Within PBEsol ΔSCF on HSE06 geometries, a Si atom (bonded to 4 N at 1.70 to 1.78 Å; 3.4 Å from the defect's centre; 3.2 Å into the amorphous Si3N4 from the interface at the N face (000-1) of GaN) at an N vacancy (charge +1; 4.0 Å into the amorphous Si3N4 from the interface at the N face (000-1) of GaN) in a stack of Si3N4 on polar GaN surfaces (remark: atoms' shifts narrowly missed their lab check; one small model of the interface; the frozen core made Si's shifts 12% too large in test molecules) is found to have a core-level Si 2p binding-energy shift (relative to the mean line inside the amorphous Si3N4 without the defect) of 0.33 eV, an initial-state part of the Si 2p shift (relative to the mean line inside the amorphous Si3N4 without the defect) of 0.45 eV and a final-state (screening) part of the Si 2p shift (relative to the mean line inside the amorphous Si3N4 without the defect) of -0.12 eV.
Within HISS, interstitial O in beta-Ga2O3 (C2/m) (net spin 1 μB at charge +1 and 0 μB at charge 0) (remark: such values missed their lab check) is found to have an emission width at 0 K (electron capture at charge +1) of 0.62 eV.
reaction of Sn(OH)3-OZn(OH)(H2O)2 with H3PO4 in water breaking the Sn-O bond (cluster model of an In, Ga, Zn or Sn oxide such as IGZO or ITO) (3 further explicit waters, etchant at 1 mol/L, a path on which the metal first binds the new group) was studied in ωB97M-V/SMD//B3LYP-D4 (remark: this method missed its lab check; includes the metal's uptake of water; the metal may hold too few waters; forms with a further bridge, which can be much lower, were left out), where its Gibbs energy of the reactant complex relative to the separated reactants (25 °C) equals -125.1 kJ/mol, its Gibbs energy of the first transition state relative to the separated reactants (Sn-O forms, 25 °C) equals -111.5 kJ/mol, its Gibbs energy of the first intermediate relative to the separated reactants (with the bond whole and a new group other than water on the metal, 25 °C) equals -163.3 kJ/mol, its Gibbs energy of the second intermediate relative to the separated reactants (with the bond whole and a new group other than water on the metal, 25 °C) equals -131.7 kJ/mol, its Gibbs energy of the third transition state relative to the separated reactants (Sn-O breaks, 25 °C) equals -121.2 kJ/mol and its Gibbs energy of the product complex relative to the separated reactants (25 °C) equals -140.4 kJ/mol.
outward diffusion of O at the Mo/Si-terminated tetragonal MoSi2(110) surface (the most weakly bound atom of an adsorbed layer of 9.3 O atoms/nm² (5 per cell), with the others left on the surface, from its most stable site 2.15 to 4.3 Å deep to that up to 2.15 Å deep) was studied in r2SCAN+rVV10 on rescaled rev-vdW-DF2 geometries (remark: not checked against measurements; the saddle leads to a state with a displaced host atom; not the effective barrier, as the route passes a lower minimum that would trap the atom), where its energy of the saddle point relative to the starting site (without zero-point energy) equals 0.38 eV.